triclinic (PH₃I₂)(PI₂Cl) (#1) by hybrid DFT (HSE06) -> theoretical direct gap E_g^dir 2.66 eV
MnCrSi2O6 (C2/c) by r²SCAN+U+rVV10 -> theoretical direct gap E_g^dir 2.02 eV
tetragonal KTlTe₂ (#140) by DFT (PBE) -> theoretical direct gap E_g^dir 0.32 eV
rhombohedral KTi₃Cl₆ (#148) by hybrid DFT (HSE06) -> theoretical direct gap E_g^dir 0.61 eV
Ba2La2Cu2ZnSiO10 (Aea2) by hybrid DFT (HSE06) -> theoretical direct gap E_g^dir 3.36 eV
tetragonal Li₂TlBr₂Cl (#115) by hybrid DFT (HSE06) -> theoretical direct gap E_g^dir 4.67 eV
tetragonal CsLiCdS₂ (#119) by hybrid DFT (HSE06) -> theoretical direct gap E_g^dir 3.19 eV
cubic CsUS₃ (#221) by r²SCAN+rVV10 -> theoretical direct gap E_g^dir 0.98 eV
tetragonal TlAgSe (#129) by DFT (r2SCAN) -> theoretical direct gap E_g^dir 1.03 eV
rhombohedral AcAgO₂ (#166) by hybrid DFT (HSE06) -> theoretical direct gap E_g^dir 4.17 eV
vacancy-ordered double perovskite Rb2PbCl6 (Fm-3m) by DFT (PBE) -> theoretical direct gap E_g^dir 1.27 eV
RbPdCrF6 (Pmmm) by r²SCAN+U -> theoretical direct gap E_g^dir 1.54 eV